First-principles data

At the DFT-LDA level, CNNbW [#25] shows a DOS near E$_F$ (about ±0.4 eV) of 0.130 states/eV per atom.
At the DFT (PBEsol) level, B2 CoFe [Pm-3m] shows a DOS near E$_F$ (about ±0.2 eV) of 0.720 states/eV per atom, an avg. Fermi velocity v$_F$ of 3.866 10⁵ m/s, an electron spin polarization in an energy window around E$_F$ of -56.95 % and a max. atomic spin moment m$_s$ of 2.742 Bohr magnetons. As measured, CoFe (Pm-3m) has an ordered moment of 2.9 μB (for Fe, ordered alloy, neutron diffraction and magnetometer).
At the PBE+D3(BJ) level, an atomically thin sheet of MoS$_3$Se$_3$W$_2$ [#8] (2 layers) shows a cleaving energy of 0.59 J/m^2.
According to WC, the (110) surface of PdSn4 [Ccce] (8.4 Å film) has a workfunction of 4.16 eV.
According to optB88-vdW, the Ti-Co compound TiCo [#221] has a DOS near E$_F$ (about ±0.2 eV) of 1.194 states/eV per atom, an avg. Fermi velocity v$_F$ of 3.174 10⁵ m/s and a max. atomic spin moment m$_s$ of 0.606 Bohr magnetons.
At the DFT (PBE) level, Li substituting for Zn in Mg-Cu-Zn compound Mg$_2$Cu$_3$Zn [#166] (1 in 4) shows a DOS near E$_F$ (about ±0.4 eV) of 0.397 states/eV per atom.
At the PBE+D3(BJ) level, a (0001) slab of Li-Mg compound LiMg$_2$ [#194] (15.1 Å film) (remark: doubtful) shows a DOS near E$_F$ (about ±0.2 eV) of 0.482 states/eV per atom.
According to DFT-LDA, an atomically thin sheet of ZrSiTe (zirconium silicon telluride) [#129] (1 layer) has a cleaving energy of 0.43 J/m^2.
According to PBE0@PBE, KTaO$_3$ (KTO) [#38] has a calculated VBM–CBM gap of 4.66 eV. In experiments on KTaO3 (perovskite, Pm-3m), the band gap is 3.5 eV.
At the DFT (PBE) level, the Ru-Rh-Al compound RuRhAl$_2$ [#123] shows a ΔE$_f$ of -0.86 eV per atom.
According to r2SCAN meta-GGA, NbWC2 [P-6m2] has a DOS near E$_F$ (about ±0.4 eV) of 0.328 states/eV per atom.
According to PBE+D3(BJ), Zr2Sn2S5Se3 [Pm] has a volume of 23.4 Å3/atom.
According to PW91, a (110) slab of Co-Pt-Ni compound CoPt$_2$Ni [#47] (4.3 Å film) has a net spin moment of 0.90 Bohr magnetons per atom.
At the SevenNet-0 (machine-learned potential) level, neutral antisite Mg on the Zn sublattice in Mg$_2$ZnO$_3$ (magnesium zinc oxide) [#164] (48-atom cell, from the pure elements) shows a formation energy E$_f$ of -2.81 eV.
According to DFT (PBE), rutile MnF2 [P42/mnm] has a calculated largest energy gap near the Fermi level of 2.263 eV and a calculated E$_{LUMO}$ − E$_{HOMO}$ of 2.263 eV. Measurements on it find a band gap of 9.0 eV (rutile).
At the DFT (PBE) level, Al5In3N8 [Cm] shows an energy relative to the composition-weighted average of InN and AlN in their P63mc forms of 56.32 meV per atom.
According to DFT (PBEsol), Ge$_3$H$_4$SnV$_4$ [#187] has a volume of 10.8 Å3/atom.
According to r2SCAN+D3(BJ)-ATM, a neutral vacant Ga site (site 1 of 2) in Ga$_2$ScN$_3$ (gallium scandium nitride) [#186] (48-atom cell) has a net spin magnetization integrated over the cell of 3 Bohr magnetons and a max. atomic spin moment m$_s$ of 0.632 Bohr magnetons.
According to PBE+D3(BJ), an atomically thin sheet of BiSSbTe$_2$ [#160] (3 layers) (remark: doubtful) has a workfunction of 4.01 eV.
According to r2SCAN meta-GGA, ordered Hf$_{0.5}$Zr$_{0.5}$(11-20) [#187] (9.5 Å film) has an E$_{surf}$ of 1.86 J/m^2.
At the DFT (PBE) level, CN$_2$Ti$_3$(001) [#71] (18.2 Å film) shows an E$_{surf}$ of 2.59 J/m^2.
At the r2SCAN meta-GGA level, w-boron nitride(11-20) [#186] (7.6 Å film) shows an E$_{vac}$ − E$_{VBM}$ of 6.89 eV.
At the DFT (PBEsol) level, a slab model of the (111) surface of Fe-Pt compound Fe$_3$Pt (about 11 Å thick, with Ru for the outermost Fe) shows a DOS near E$_F$ (about ±0.2 eV) of 1.359 states/eV per atom, an electron spin polarization in an energy window around E$_F$ of 8.67 % and a max. atomic spin moment m$_s$ of 2.562 Bohr magnetons.
According to DFT (PBE), V substituting for Zr in Ba2ZrTiO6 [Fm-3m] (1 in 4) has a net spin magnetization integrated over the cell of 1 Bohr magnetons and a max. atomic spin moment m$_s$ of 0.807 Bohr magnetons.